First-principles data

| compound | symmetry | case | functional | remark | summed spin population Σρ(C) [electrons] | summed spin population Σρ(O) [electrons] | summed spin population Σρ(P) [electrons] | summed spin population Σρ(Si) [electrons] |
|---|---|---|---|---|---|---|---|---|
| 4H-silicon carbide | No. 186 | complex formed by P replacing C and an interstitial O atom, polytype: 4H, site: C (k), charge: 0, electron spin: 1/2, defect point group: ~C1 | r2SCAN on HSE06 geometries | this charge is never the stable one; probably depends on the cell's size; sensitive to the k-mesh | 0.28 | 0.02 | 0.06 | 0.65 |